Formula  Space group  Case  Method  Remark  ¹⁷⁷Hf isotropic hyperfine parameter a_iso [MHz]  ¹⁷⁷Hf anisotropic hyperfine parameter b (A∥ = a + 2b) [MHz]
monoclinic HfO2  P21/c  Nb on Hf's site next to Si on Hf's site, charge -1, spin 1, about C1 symmetry, nucleus: Hf with 7 O at 2.04 to 2.26 Å, 3.57 Å from the atom with the most spin  DD-PBE0 on HSE06 geometries  hardly checked against measurements for such a metal; the isotropic part lacks core polarization  5.95  -0.20